formula & case & method & remark & core-level Ga 2p binding-energy shift (relative to its element's mean in the defect-free film) [eV] \\
\hline
amorphous ternary oxide containing indium and gallium in a mole ratio of 1 to 5 & Ga atom (neighbours O at 1.81, 1.83, 1.86 and 1.88 Å; nearest metal Ga at 2.82 Å), undefected host, quenched structure no. 7 & HSE06 ΔSCF on r²SCAN geometries & not checked against measurements; a learned potential made the glass & 0.12 \\
amorphous Ga-Zn oxide (Ga:Zn = 1:1) & Ga atom (with a share of the trapped electrons; neighbours O at 1.83, 1.87 and 1.92 Å; nearest metal Zn at 2.48 Å; 1.68 Å from the defect) at an O vacancy (charge 0; the missing O was bonded to 1 Ga and 2 Zn; nearest metals Zn at 1.4 Å, Ga at 1.7 Å, Zn at 1.9 Å, Ga at 3.1 Å and Ga at 3.4 Å) & HSE06 ΔSCF on r²SCAN geometries & not checked against measurements; a learned potential made the glass & -0.44 \\